Simulation summary

| formula | symmetry | system | functional | remark | surface energy [J m⁻²] |
|---|---|---|---|---|---|
| Mn2Ga3 | P4/m | (210) surface | r²SCAN | - | 1.13 |
| SnSr₂(210) | No. 62 | - | r²SCAN | - | 0.62 |
| half-Heusler BiAuCa(110) | - | - | r²SCAN | - | 0.70 |
| CaH4As2O8 | P-1 | (1-11) surface | r²SCAN | - | 0.45 |
| chalcopyrite ZnGeSb₂(211) | - | - | r²SCAN+rVV10 | - | 0.73 |
| FeMnSi₂(111) | No. 4 | - | r²SCAN | - | 2.01 |
| Al₃NiZr₂(12-32) | No. 166 | no spin | GGA-PBEsol | - | 2.08 |
| LiSi2P3 | Cc | (11-1) surface | r²SCAN | may be polar | 0.82 |
| Co₄Ti₄Ge₇(110) | No. 139 | no spin | r²SCAN | - | 1.71 |
| Al₂BeSiN₄(100) | No. 31 | - | r²SCAN | - | 2.47 |
| Ca4Rh7Bi6 | Im-3m | (110) surface | r²SCAN | - | 1.05 |
| YScO3 | Pnma | (100) surface | r²SCAN | - | 1.50 |
| GaSc₃O₆(12-32) | No. 148 | - | r²SCAN | - | 1.57 |
| Mo3Co3C | Fd-3m | (110) surface | r²SCAN | - | 2.86 |
| Sc₂Se₃(013) | No. 70 | - | r²SCAN+rVV10 | - | 0.62 |
| FeMg₂H₆(111) | No. 225 | no spin | r²SCAN | - | 0.64 |